Q: What does DFT-LDA give for B3 magnesium telluride?
A: The second-order elastic constant C44 is 15.82 GPa, the polycrystalline Poisson's ratio ν (Hill average) is 0.367, the longitudinal wave velocity of the polycrystalline aggregate is 3.732 km s⁻¹, the shear sound speed (polycrystalline) is 1.712 km s⁻¹ and the θD^el is 180.0 K.

Task: estimate the PBE0 result for Cd2Zn2S2SeTe (Fmm2, No. 42).
Answer: strong optical absorption onset E_onset at 10 μm⁻¹ 3.890 eV, reflectance at 589 nm 18.04 %, refractive index at a wavelength of 589 nm 2.477, extinction coefficient at 589 nm 0.000, refractive index at a wavelength of 193 nm 2.855 and extinction coefficient at 193 nm 1.539

Q: What does PET-MAD-S 1.6 (machine-learned potential) give for Ga2YAg3Se6 (I-4, No. 82)?
A: The second-order elastic constant C44 is 9.56 GPa, the polycrystalline Poisson's ratio ν (Hill average) is 0.408, the longitudinal wave velocity of the polycrystalline aggregate is 3.451 km s⁻¹, the shear sound speed (polycrystalline) is 1.362 km s⁻¹ and the θD^el is 153.9 K.

Task: estimate the vdW-DF-cx result for CuAlW (I4mm, No. 107).
Answer: V/N 14 A^3/atom

Task: estimate the WC result for Ruddlesden–Popper Sr3V2O7 (I4/mmm) (at 4.5 GPa).
Answer: magnetic moment 0.0 μB/atom

Task: estimate the GGA-PBEsol result for Al4CoZnO8 (F-43m, No. 216).
Answer: harmonic mean of the directional hole effective masses 4.087 mₑ, Voigt–Reuss–Hill shear modulus 98.41 GPa, aggregate Young's modulus Y (VRH) 254.3 GPa, second-order elastic constant C11 287.9 GPa, second-order elastic constant C12 161.5 GPa and second-order elastic constant C44 132.5 GPa

Q: What does DFT-LDA give for C16H12N2O8PtS4 (P-1, No. 2) (at 6 GPa)?
A: The conduction-band effective mass is 1.00 mₑ.

Task: estimate the MACE-MPA-0 (machine-learned potential) result for HgCu3Au4 (I4/mmm, No. 139) (remark: without LO-TO splitting).
Answer: highest optical phonon frequency at Γ 179 cm⁻¹

Q: What does rVV10 give for C6H4N2Se (P2_1/c, No. 14) (remark: without LO-TO splitting)?
A: The highest optical phonon frequency at Γ is 3120 cm⁻¹.

Q: What does PET-OMAD-S (machine-learned potential) give for Si3Ge6C (R3m, No. 160)?
A: The Voigt–Reuss–Hill shear modulus is 44.94 GPa, the aggregate Young's modulus Y (VRH) is 113.7 GPa, the second-order elastic constant C11 is 140.8 GPa, the second-order elastic constant C12 is 49.79 GPa, the second-order elastic constant C13 is 44.23 GPa and the second-order elastic constant C33 is 170.6 GPa.

Task: estimate the PET-OMat-S (machine-learned potential) result for Al2TaC2 (P6_3/mmc, No. 194).
Answer: V/N 13 A^3/atom

Task: estimate the r2SCAN meta-GGA result for ordered Si0.5Sn0.5 (I-4, No. 82) (remark: doubtful).
Answer: conduction-band effective mass 0.26 mₑ

Task: estimate the DFT-LDA result for Cu7Fe (I4/mmm, No. 139) (remark: doubtful: it includes the strain energy of another functional's geometry).
Answer: enthalpy of formation 0.1 eV/atom

Task: estimate the HSEsol result for AuTlSe (Cmcm, No. 63) (on the lattice of KAuSe).
Answer: theoretical energy band gap 0.8 eV

Task: estimate the HSE06 hybrid DFT result for HfSiO4 (I41/amd) (-1% uniaxial strain along [001]).
Answer: cell length a 6.580 Å, unit-cell edge length c 5.887 Å, mass per unit volume 7.052 g/cm³, average nearest-neighbor distance 1.701 Å, minimum first-shell coordination distance d_min of Hf 2.114 Å and distance from hafnium to the furthest atom in its first coordination sphere 2.233 Å
In the lab, unstrained HfSiO4 (hafnon, I41/amd) shows a = 6.573, c = 5.964 Å. In the lab, unstrained HfSiO4 (hafnon, zircon type, I41/amd) shows a density of 7 g/cm³.

Q: What does HSE12 give for Ni2PtCo (I-4m2, No. 119)?
A: The theoretical energy band gap is 0.0 eV.